CdNiCl4 (space group No. 12) by HSE06 => theoretical band gap Eg 4.40 eV